Simulation summary

Crystal  Space group  Functional  Theoretical bandgap energy [eV]
MgLa2Te4  R-3m  GW (G₀W₀@r²SCAN)  2.12
orthorhombic TaTiRu2  Pmma  OFR2  0.00
CaMg6Pr  P-6m2  HSE06 hybrid DFT  0.00
orthorhombic MnFe8Pt  Cmmm  HLE17  0.00